{"compound": "4H-SiC", "space_group": "P63mc", "system": "Cl on C's site next to Ga on Si's site, 4H polytype, charge +1, spin 1/2, on the hexagonal site of C and the hexagonal site of Si, about Cs symmetry, nucleus: Si with 3 C at 1.83 Å, 1 Cl at 2.47 Å and 3 Si at 2.62 to 2.63 Å, with the most spin", "method": "HSE06", "remark": "the isotropic part lacks core polarization", "²⁹Si Fermi contact term [MHz]": -114, "anisotropic ²⁹Si hyperfine constant b (A∥ = a + 2b) [MHz]": -46.1}
{"compound": "diamond cubic Si", "space_group": "Fd-3m", "system": "Pt on Si's site next to S on Si's site, charge 0, spin 1, about C3v symmetry, nucleus: Si with 4 Si at 2.35 to 2.36 Å, 5.81 Å from the atom with the most spin, mean of 3 alike", "method": "PBEsol on HSE06 geometries", "remark": "the ground state is unsure; a mean over unlike nuclei or directions; not a gapped ground state in this method; sensitive to the k-mesh; the isotropic part lacks core polarization", "²⁹Si Fermi contact term [MHz]": -6.16, "anisotropic ²⁹Si hyperfine constant b (A∥ = a + 2b) [MHz]": -0.25}